Calculated properties

MgFe3B8O16 (C2, #5); r²SCAN+U; density 3.93 g/cm3; decomposition energy ΔEd (compound minus competing phases) 31 meV per atom
Ba2Zn3Si2O9 (R3, #146); r2SCAN; density 4.90 g/cm3; decomposition energy ΔEd (compound minus competing phases) 100 meV per atom; cohesion energy 5.25 eV per atom
LiNiSbO4 (Imma); r²SCAN+U; density 5.33 g/cm3; decomposition energy ΔEd (compound minus competing phases) 6 meV per atom
LiBaI3 (Cmcm, #63); r2SCAN; density 4.70 g/cm3; cohesion energy 3.28 eV per atom
MoO(PO4) (P4/n, #85); r²SCAN+rVV10; density 4.32 g/cm3; decomposition energy ΔEd (compound minus competing phases) -21 meV per atom; cohesion energy 5.67 eV per atom; vs measured: density = 4.06 g/cm³ (single crystal, directly measured density)
LiHf2N3 (Cmcm, #63); r2SCAN; density 8.36 g/cm3; cohesion energy 6.44 eV per atom
L12 ThIn3; r2SCAN; density 9.08 g/cm3; decomposition energy ΔEd (compound minus competing phases) -127 meV per atom; cohesion energy 3.74 eV per atom; Fermi-level density of states 0.57 per eV per atom; vs measured: density = 9.25 g/cm³ (L12, 298 K, X-ray powder diffraction)
Fe3Pd (P4/mbm); r2SCAN; density 8.75 g/cm3; decomposition energy ΔEd (compound minus competing phases) 69 meV per atom; cohesion energy 4.52 eV per atom; Fermi-level density of states 0.65 per eV per atom
NaLuO2 (C2/c, #15); r2SCAN; density 7.42 g/cm3; cohesion energy 5.81 eV per atom
Cs3Sr2Cl7 (I4/mmm, #139); r2SCAN; density 2.99 g/cm3; decomposition energy ΔEd (compound minus competing phases) 13 meV per atom; cohesion energy 3.77 eV per atom
Ac2CdO4 (Fd-3m, #227), spin-restricted; r2SCAN; density 7.57 g/cm3; cohesion energy 5.44 eV per atom
strontium selenite (P2_13, #198); r2SCAN; density 4.24 g/cm3; decomposition energy ΔEd (compound minus competing phases) 52 meV per atom; cohesion energy 4.57 eV per atom